Calculated properties

BaB2S4 (Cc, #9), Ag_{i} center by r2SCAN+rVV10 -> computed band gap with one Ag atom added 0.11 eV